DFT results

GGA-PBEsol gives the band of the rock of SiH3 bonded to Ge (4 modes per cell) at the reacting site after the step Si2H6(g) → SiH3* + SiH3* (at two bonded surface atoms (bare Ge and bare Ge)) on otherwise hydrogen-terminated Si(110) surface (1.3 nm² cell) (remark: the product may have lower forms) an ω_harm (intensity-weighted mean) of 476 cm^-1.